Calculated properties

Within transition-state theory on ωB97M-V//r2SCAN+rVV10, the reaction O-H* + Ru(EtCp)2 → O-Ru(EtCp)* + EtCpH (Ru(EtCp)2 = bis(ethylcyclopentadienyl)ruthenium) at a full inhibitor layer of trimethoxy(phenyl)silane (bound by SiPh(OMe)3 + H* → SiC8H11O2* + CH4O; 2.1 per nm²), less one molecule per cell, on a-SiO₂ (4.1 OH/nm²) (1.45 nm² cell, gas at 10 Pa) (remark: not checked against measurements; one patch of a glass that a learned potential made; the reference layer relaxed to a lower form; the slab has a lower form; with estimated vibrations) is found to have a lg(k_des/s⁻¹) for gaseous product desorption, T = 250 °C of 3.4.